Calculated properties

Q: What does PBEsol+D3(BJ) give for a sheet of H$_{2}$CdO$_{2}$ (P$\bar{3}$m1) (4 layers thick)?
A: The ionization potential is 4.16 eV.

Q: What does PBE+D3(BJ) give for a sheet of SnHfS$_{3}$Se (Cm) (2 layers thick) (remark: doubtful)?
A: The EA is 6.07 eV.

Q: What does BLYP give for Zn substituting for Al in Li2PdAl (F-43m) (1 in 8) (remark: doubtful: it includes the strain energy of another functional's geometry)?
A: The substitutional energy is 0.29 eV.

Q: What does PBE give for a Sb dopant on a Si site ($\mathrm{Sb_{Si}}$) (site 2 of 2) in PdPtSi$_{2}$ (Pmn2$_{1}$) (Sb doping level: 25%)?
A: The electronic DOS in a window of about ±0.4 eV centered on the Fermi energy is 0.347 states/eV per atom.